First-principles data

Task: estimate the HISS result for the oxygen vacancy with added NH near the interface of monoclinic HfO2(001) on amorphous SiO2 (0.7 Å from interface 1 in m-HfO2) (remark: one site in one model; the passivant doesn't stay bonded at the defect; the defect moves or rebonds away from this site; includes a wider rearrangement of the stack; the same calculation in HSE06 missed its lab check).
Answer: transition level above valence band of monoclinic HfO2 (+5/+4) 1.06 eV